Simulation summary

* Ba3Y2O5Se in Pmm2: hybrid DFT (HSE06) calculated minimum direct energy gap 3.74 eV